Formula & System & Theory & Remark & Result \\
\hline
bare Ru(0001) surface & C atom (in C2H6N; bonded to 3 H and N; C-N 1.44 Å) of the adsorbed product of the step Ta(NMe2)5 → Ta(NMe2)4* + NMe2*, adsorbate coverage of 0.99 per nm² & r2SCAN ΔSCF on r2SCAN+rVV10 geometries & its lab check passed, but had no case like this; the product may have lower forms & C 1s BE (vs. E_F, one-point calibration to experiment) 285.52 eV \\
hydroxylated wurtzite ZnO(0001) (5.6 bridging OH/nm²) & C atom (in C2H5O3Zn; bonded to 2 H, C and Zn) of the adsorbed product of the step O-ZnEt* + O3 → O-Zn(CH2CH2-OOOH)* (earlier: ZnEt2 binds at O-H and loses Et as C2H6), adsorbate coverage of 0.92 per nm² & r2SCAN ΔSCF on r2SCAN+rVV10 geometries & its lab check passed, but had no case like this; the slab has an unscreened polarization field; the slab's own field lowers the top's lines by roughly 0.2 eV against the substrate's; the product may have lower forms & carbon 1s ionisation energy referred to the adsorbate-free surface's vacuum level after calibration against a single measured line 287.37 eV \\
Si0.5Ge0.5(100)-(2×1) slab whose dimer atoms each carry one H & C atom (in C3H7O2; bonded to 3 H and C) of reacted EtCOOH (turned into C3H7O2 (with H from the slab, on Si)), adsorbate coverage of 0.82 per nm² & r2SCAN ΔSCF on r2SCAN+rVV10 geometries & one random arrangement of the alloy; other products may be lower & carbon 1s ionisation energy referred to the adsorbate-free surface's vacuum level after calibration against a single measured line 289.80 eV \\
gaseous diethylamine (HNEt2) & C atom (bonded to 2 H, N and C; one of 2 alike), molecule in isolation & RPBE ΔSCF on r2SCAN+rVV10 geometries & - & C 1s XPS binding energy on the vacuum scale with single-line experimental calibration 291.18 eV; shift in C 1s core ionisation energy relative to carbon attached to 4 H in CH4 gas 0.34 eV \\
pristine p(2×2)-reconstructed Si(100) with buckled dimers & C atom (bonded to 3 H and Ga; one of 3 alike) of intact adsorbed GaMe3, adsorbate coverage of 0.85 per nm² & r2SCAN ΔSCF on r2SCAN+rVV10 geometries & its lab check passed, but had no case like this; at best metastable, as a reacted form is lower & carbon 1s ionisation energy referred to the adsorbate-free surface's vacuum level after calibration against a single measured line 287.33 eV \\
bare Mo(110) surface & C atom (in C4F4; bonded to C and F, and to 3 Mo of the surface) of reacted hexafluorobutadiene (split into C4F4 (on Mo) and 2 × F (on Mo)), adsorbate coverage of 0.89 per nm² & PBEsol ΔSCF on r2SCAN+rVV10 geometries & its lab check passed, but had no case like this; other products may be lower & C 1s BE (vs. E_F, one-point calibration to experiment) 285.47 eV \\
hydroxyl-covered monoclinic ZrO2(-111) with a bridging OH density of 4.5 × 10¹⁴ cm⁻² & C atom (in C9H17N2Zr; bonded to H, 2 C and Zr; one of 5 alike) of the adsorbed product of the step O-H* + ZrCp(NMe2)3 → O-Zr(C5H5)(NMe2)2* + HNMe2, adsorbate coverage of 0.75 per nm² & HSE06 ΔSCF on r2SCAN+rVV10 geometries & its lab check passed, but had no case like this; the product may have lower forms & carbon 1s ionisation energy referred to the adsorbate-free surface's vacuum level after calibration against a single measured line 289.30 eV \\
clean GaAs(110) surface & C atom (in C2H5; bonded to 3 H and C) of reacted ZnEt2 (split into C2H5Zn (on As) and C2H5 (on Ga)), adsorbate coverage of 0.74 per nm² & PBEsol ΔSCF on r2SCAN+rVV10 geometries & its lab check passed, but had no case like this; other products may be lower & carbon 1s ionisation energy referred to the adsorbate-free surface's vacuum level after calibration against a single measured line 289.31 eV \\
OH-terminated α-cristobalite SiO2(101) bearing 4.9 single Si–OH groups per square nanometer & C atom (in C12H31MoN4; bonded to 3 H and N; one of 4 alike) of the adsorbed product of the step O-H* + Mo(NtBu)2(NMe2)2 → O-Mo(NtBu)(NHtBu)(NMe2)2*, adsorbate coverage of 0.61 per nm² & r2SCAN ΔSCF on r2SCAN+rVV10 geometries & its lab check passed, but had no case like this; the product may have lower forms & carbon 1s ionisation energy referred to the adsorbate-free surface's vacuum level after calibration against a single measured line 290.64 eV \\
gaseous hexafluoroacetylacetone (enol) (Hhfac) & C atom (bonded to H and 2 C), molecule in isolation & r2SCAN ΔSCF on r2SCAN+rVV10 geometries & - & C 1s XPS binding energy on the vacuum scale with single-line experimental calibration 291.79 eV; shift in C 1s core ionisation energy relative to carbon attached to 4 H in CH4 gas 0.95 eV; initial-state term of ΔE_B(C 1s) relative to C attached to 4 H in CH4 gas 2.10 eV; C 1s final-state shift (screening part only) vs. C bonded to 4 H in CH4(g) -1.15 eV \\
bare RuAl(110) & C atom (bonded to 3 H and N; one of 6 alike) of intact adsorbed SiH(NMe2)3, coverage 1.00 per nm² & r2SCAN ΔSCF on r2SCAN+rVV10 geometries & its lab check passed, but had no case like this; at best metastable, as a reacted form is lower; the hole is probably overscreened in this small cell & C 1s BE (vs. E_F, one-point calibration to experiment) 286.03 eV \\
bare Rh(111) & C atom (bonded to H and 2 C, and to Rh of the surface; one of 5 alike) of intact adsorbed aniline, coverage 1.01 per nm² & RPBE ΔSCF on r2SCAN+rVV10 geometries & its lab check passed, but had no case like this & C 1s BE (vs. E_F, one-point calibration to experiment) 284.34 eV \\